Calculated properties

formula, space group, theory, shear modulus μ [GPa], modulus of elasticity [GPa]
cesium hafnium oxide (Cs₂HfO₃), Cmc2₁, r²SCAN, 8, 22